At the r2SCAN+rVV10 level, the reaction W-O + HBr → W-Br + H-O of one molecule with one W-O bond in amorphous WO3 (at one 2.02 Å bond picked for a low transition state, with the attacked W bonded to 5 O, and the leaving O to 2 W at an angle of 145° to the bond, before the molecule comes) (remark: a learned potential made the glass; its cells are open ones, with large voids) shows an atoms-in-molecules (AIM) charge on the W undergoing attack of 3.00 e and an AIM charge on the departing oxygen atom of -1.03 e.